Calculated properties

An O atom (bonded to 1 In, 1 Ga and 2 Zn; 2.77 Å from the defect) at an O vacancy holding one H (charge +1; as H on metal; the missing O was bonded to 1 In, 1 Ga and 2 Zn; nearest metals Ga at 1.9 Å, In at 2.3 Å, Zn at 2.6 Å, Zn at 3.1 Å and In at 3.6 Å) in amorphous InGaZnO4 was studied in HSE06 on r²SCAN geometries (remark: such values missed their lab check; a learned potential made the glass; includes a lasting rearrangement of the glass), where its C_Q (e²qQ/h) of ¹⁷O equals -2.66 MHz.